We ran CCSD(T)//PBE0-D3(BJ) on the gas-phase reaction WHCl4 → WCl3 + HCl (remark: not checked against measurements) and found that its molar enthalpy of reaction, Δ_rH_m, at 298 K is 121.3 kJ/mol.
We ran ωB97M-V//ωB97X-D3(BJ) on the removal of one hydrogen atom from an isolated InH3(NH3) molecule to leave InH2(NH3) (remark: not checked against measurements) and found that its 0 K bond dissociation energy is 3.19 eV.
When one H2O molecule in low-density amorphous SiO2 is calculated with transition-state theory on rev-vdW-DF2 on r2SCAN+rVV10 geometries (remark: not checked against measurements; the glass is a bond-switching model; uncertain by an order of magnitude or more; a real film may be far more permeable; in some cells what the saddle joins is unconfirmed, or a lower path may be missing, or the top is approximate, as no saddle converged, or one of the path's saddles is unconfirmed, so the barrier may be too low), the dilute-gas permeability at 200 °C (log10 of the value in mol/(m s Pa), median of 5 cells) is -12.6, the dilute-gas permeability at 400 °C (log10 of the value in mol/(m s Pa), median of 5 cells) is -12.9 and the dilute-gas permeability at 900 °C (log10 of the value in mol/(m s Pa), median of 5 cells) is -13.1.
When substitutional Mo (Cu site) at the 1/2⟨110⟩ dislocation of edge character in Cu in Fm-3m (dislocation with b = 1/2⟨110⟩ lying along ⟨112⟩ in the (111) slip plane, defect–image distance 8.7 Å along the line) is calculated with RPBE on PBEsol geometries (remark: the same calculation in r2SCAN missed its lab check), the binding energy to the dislocation (positive = attractive) is 0.08 eV.
We ran PBEsol ΔSCF on r2SCAN geometries on B on Si's site next to S on Si's site in diamond cubic Si in Fd-3m (charge +1, atom: Si with 1 S at 2.33 Å and 3 Si at 2.35 to 2.37 Å, 2.3 Å from the defect) (remark: such values missed their lab check; one k-point can split like atoms by about 0.3 eV; the frozen core may make Si's shifts 10 to 20% too large; less sure, as charge may have moved towards the hole) and found that its Si 2p core-level shift (CLS) referenced to the ideal bulk crystal is 1.10 eV.
When a single gas-phase pair of neutral Si and Ba atoms (putative electronic ground state) is calculated with scalar-relativistic r2SCAN, the energy of the highest occupied orbital at an internuclear distance of 1.2 Å is -3.92 eV, the energy of the highest occupied orbital at an internuclear distance of 1.3 Å is -3.93 eV, the energy of the highest occupied orbital at an internuclear distance of 1.4 Å is -3.92 eV, the energy of the highest occupied orbital at an internuclear distance of 1.5 Å is -3.88 eV, the energy of the highest occupied orbital at an internuclear distance of 1.6 Å is -3.81 eV and the energy of the highest occupied orbital at an internuclear distance of 1.8 Å is -3.59 eV.
When an In atom (bonded to 6 O; 3.51 Å from the defect) at an O vacancy (charge +2; the missing O was bonded to 2 Ga and 1 Zn; nearest metals Ga at 2.3 Å, Zn at 2.6 Å, Ga at 3.0 Å, Ga at 3.4 Å and Zn at 3.4 Å) in non-crystalline InGaZnO4 is calculated with HSE06 on r2SCAN geometries (remark: such values missed their lab check, which had only other elements; a learned potential made the glass), the ¹¹⁵In quadrupolar coupling constant C_Q is 198 MHz.
We ran RPBE + transition-state theory with r2SCAN vibrations on the Ni vacancy on Al/Ni-terminated D513 Ni2Al3(11-20) (ideal cut) (remark: the same calculation in r2SCAN missed its lab check on pure metals' adatoms; a lower path may exist; this ideal face wouldn't be stable in equilibrium) and found that its log10 of the surface-defect hopping diffusivity in cm²/s at 300 °C, parallel to [001] is -16.3, its log10(δD_s / cm³ s⁻¹) at 100 °C along [001], stoichiometric crystal is -36.2, its log10(δD_s / cm³ s⁻¹) at 300 °C along [001], stoichiometric crystal is -26.7 and its log10(δD_s / cm³ s⁻¹) at 400 °C along [001], stoichiometric crystal is -24.0.
When gaseous InH2Et (name: ethyldihydridoindium) is calculated with ωB97M-V without VV10//ωB97X-D3(BJ), the dipole moment is 0.78 D.
We ran PBEsol + Boltzmann transport with a constant mean free path on Nb5Ge3 in I4/mcm (relaxed using the r2SCAN functional) (remark: the same calculation in r2SCAN missed its lab check) and found that its Hall carrier density at 295 K from the absolute value of the average Hall coefficient is 1.33 ×10²² cm⁻³ and its μH/λ at 295 K (mean free path λ in nm) is 2.20 cm²/(V s).
We ran HISS on Cl interstitial in amorphous In-Ga-Zn-O (In:Ga:Zn = 3:2:1) (where at net charge -1 it sits as a chloride ion forming a 2.44 Å Cl–Ga bond plus 2.55 Å and 2.69 Å Cl–In bonds, electron chemical potential at the CBM, referred to (1/2)Cl2) (remark: a learned potential made the glass; not checked against measurements; one site in one model) and found that its E^f (q = -1) is -0.79 eV.
When an O atom (bonded to 1 In, 1 Ga and 1 Zn; 2.71 Å from the defect) at interstitial H (charge -1; as a hydroxyl; nearest metals Zn at 2.3 Å, Zn at 2.3 Å, Zn at 2.5 Å, In at 2.7 Å and In at 3.1 Å) in In-Ga-Zn oxide (amorphous, 4:2:3 metal atomic ratio) is calculated with HSE06 on r2SCAN geometries (remark: such values missed their lab check; a learned potential made the glass; it may ionize in a larger cell; metals trap two of the electrons, and in HSE06 such forms are almost never as stable as charge +1), the ¹⁷O C_Q is 4.94 MHz.
When SiCl2CH3 adsorbed on Ru(0001) is calculated with RPBE//rev-vdW-DF2 (remark: the same calculation in rev-vdW-DF2 missed its lab check), the formation energy referenced to gas-phase CH4, SiH4, HCl and H2 is -2.02 eV.
When the reaction Mo(CH2CHCH2)Cp(CO)2* + O* → Mo(CH2CHCH2)Cp(CO)* + CO2* on Mo(321) is calculated with r2SCAN+rVV10//rev-vdW-DF2 (remark: this method puts whole depositions too far uphill), the ΔEr (each adsorbed species calculated separately) is 0.38 eV.
We ran HSE on an O-site vacancy adjacent to a Sn-site vacancy in cassiterite (SnO2) (charge -1, spin 1/2, about C1 symmetry, nucleus: Sn with 6 O at 1.97 to 2.10 Å, 5.04 Å from the atom with the most spin) (remark: the isotropic part lacks core polarization) and found that its isotropic component of the tin-119 hyperfine tensor is 12.1 MHz and its axial component b of the tin-119 hyperfine tensor (A∥ = A_iso + 2b) is -0.85 MHz.
We ran ωB97X-D3(BJ) on gaseous Sb(SiMe3)⁺ (doublet, rearranged, cation of: (trimethylsilyl)antimony) and found that its Sb–Si separation is 2.413 angstrom.
We ran B3LYP-D4/C-PCM on the second transition state in the aqueous cleavage of the B-O bond of BF2-OSi(OH)3 (a cluster model of borosilicate glass) by water (3 further explicit waters, in pure water, associative path; at this point: 3 H transfers) and found that its boron–oxygen separation along the bond to the leaving group is 1.537 angstrom and its imaginary frequency magnitude is 416 cm⁻¹.
We ran scalar-relativistic r2SCAN on a single gas-phase pair of neutral Ar and Pt atoms (putative electronic ground state) and found that its energy of the highest occupied orbital at an internuclear distance of 0.7 Å is -3.40 eV, its energy of the highest occupied orbital at an internuclear distance of 0.8 Å is -5.03 eV, its energy of the highest occupied orbital at an internuclear distance of 0.9 Å is -6.60 eV, its energy of the highest occupied orbital at an internuclear distance of 1 Å is -6.59 eV, its energy of the highest occupied orbital at an internuclear distance of 1.1 Å is -6.20 eV and its energy of the highest occupied orbital at an internuclear distance of 1.2 Å is -5.97 eV.
We ran CCSD(T)//ωB97X-D3(BJ) on the F-loss channel forming MoS⁻ in DEA to gaseous MoSF (remark: not checked against measurements; some of this molecule's thresholds have a large triples correction) and found that its 0 K thermochemical threshold energy is 4.19 eV.
We ran ωB97M(2)//PBE0-D3(BJ) on the gas-phase reaction Hf(tBu)Cl3 → HfCl3 + tBu (remark: not checked against measurements) and found that its BDE at 298 K is 287.8 kJ/mol.
We ran rev-vdW-DF2 on acetylacetonate adsorbed on Rh(211) (1.78 nm² cell, acac: acetylacetonate) and found that its work function Φ at 3.9 nm⁻² is 3.48 eV and its average net Bader charge on each adsorbate at 3.9 nm^-2 is -0.53 e.
When H2 adsorbed on amorphous HfO2 with 6.7 OH per nm², carrying the product of O-H* + RuO4 → O-RuO3(OH)* (at a gas pressure of 10 Pa, in a 1.19 nm² simulation cell) is calculated with transition-state theory on optB88-vdW//r2SCAN+rVV10 (remark: not checked against measurements; one patch of a glass that a learned potential made), the log10 of the equilibrium fractional coverage of the molecular (non-dissociated) precursor state at 250 °C, ignoring its reactions is -6.9.
We ran CCSD(T)//ωB97X-D3(BJ) on the bimolecular gas-phase abstraction step Cl + Ga(CH3)3 → Ga(CH2)(CH3)2 + HCl (remark: the same calculation in ωB97M-V missed its lab check on activation energies; the saddle lies below the separated products; its basis overbinds saddles with such heavy atoms, so the barrier is probably too low) and found that its activation enthalpy ΔH‡ at 298 K for the doublet pathway from isolated reactants is -22.9 kJ/mol.
When CNH* dissociation to CN* + H* on Si-terminated PtSi(011) (cell axes ordered b < a < c) is calculated with RPBE//rev-vdW-DF2 (remark: the saddle is mainly another motion than the bond's breaking), the Ea from the adsorbed reactant is 0.26 eV.
We ran r²SCAN on a regular Ga-O bond near the interface of amorphous Al2O3 on amorphous InGa3Zn2O8 (1.3 Å into the amorphous Al2O3 from interface 1, total charge 0, reaction: among the atoms of Ga-O + H2, a step that breaks H-H and forms O-H and Al-H) (remark: one path at one site in one model; a more direct path may be much lower; a higher saddle may be missing; only H's modes are counted; not checked against measurements) and found that its ZPE(TS) − ZPE(initial state), H isotope is 0.002 eV, its ΔE_ZPE‡ (forward, D) is 0.001 eV, its ZPVE correction to the reverse reaction barrier with H is -0.027 eV, its zero-point energy correction to the reverse barrier for deuterium is -0.019 eV, its reaction ZPE change, products minus reactants, with ¹H is 0.029 eV and its ΔZPE of reaction for D is 0.020 eV.
When TiCl4 adsorbate on a hydroxylated Y2O3(111) surface (bixbyite structure) with a bridging OH coverage of 3.1 per nm² (intact molecule, surface coverage 0.52 nm^-2) is calculated with rev-vdW-DF2//r2SCAN+rVV10 (remark: not checked against measurements; at best metastable, as a reacted form is lower in r2SCAN+rVV10), the adsorption energy (negative if bound) is -2.87 eV.
When the gas-phase dissociative electron attachment e⁻ + SnCl3(NHMe) → SnCl3⁻ + NHMe is calculated with PBE0-D3(BJ)//ωB97X-D3(BJ) (remark: not checked against measurements), the 0 K thermochemical threshold energy is -1.41 eV.
We ran HISS + transition-state theory with a kT/h prefactor on an O vacancy near the interface of HfO2/SiO2 on Si0.75Ge0.25(001) strained to Si (0.3 Å into the Si0.75Ge0.25 from interface 1, the upper (001) face of Si0.75Ge0.25 against SiO2, total charge 0, reaction: Si-Si + H2O → Si-OH + H-Si) (remark: one path at one site in one model; not checked against measurements) and found that its common logarithm of the forward rate coefficient in s⁻¹, with zero-point correction, at 125 °C is -29.5, its common logarithm of the forward rate coefficient in s⁻¹, with zero-point correction, at 400 °C is -11.9, its common logarithm of the zero-point-corrected back-reaction rate in s⁻¹ at 125 °C is -10.4 and its common logarithm of the zero-point-corrected back-reaction rate in s⁻¹ at 400 °C is -0.7.
When the ligand transfer O* + Htfac → O-H* + tfac* (tfac = trifluoroacetylacetonate), which hands tfac to a top Zn atom (originally bonded to 3 O) on bare wurtzite ZnO(10-10) (1.34 nm² cell) is calculated with r2SCAN+rVV10 (remark: not checked against measurements; a higher saddle may lie on the way; a lower path may exist; the saddle covers only a later part of the step; the saddle covers only part of the step; the saddle may be that of another motion), the Ea,rev is 0.36 eV.
We ran r2SCAN+rVV10 on the reaction HfCl4 → HfCl3* + Cl* on bare CoSi2(111), ending in a Si-Co-Si trilayer (1.10 nm² cell) (remark: not checked against measurements) and found that its reaction energy before product desorption, relative to the separated reactants is -1.26 eV.
When the reaction NiCp(NO)* + H* → Ni(NO)* + CpH* on Ni-terminated δ-Ni2Si(100) (axes b < a < c) is calculated with harmonic transition-state theory on r2SCAN+rVV10//rev-vdW-DF2 (remark: the same calculation in rev-vdW-DF2 missed its lab check on barriers; the saddle is only one stage's, and another may be higher; DFT didn't follow the whole path), the log10 of the forward rate constant in s⁻¹ at 200 °C, per site at unit coverages is 6.6, the log10 of the forward rate constant in s⁻¹ at 300 °C, per site at unit coverages is 7.6, the log10 of the forward rate constant in s⁻¹ at 400 °C, per site at unit coverages is 8.4 and the log10 of the reverse reaction rate per site in s⁻¹ at unit coverages and 300 °C is 7.4.
We ran ωB97M-V//ωB97X-D3(BJ) on the gas-phase dissociation TaF5(PMe3)⁺ (in loosely held pieces) → TaF5⁺ + PMe3 (remark: not checked against measurements) and found that its energy of dissociation at 0 K is 5.87 eV.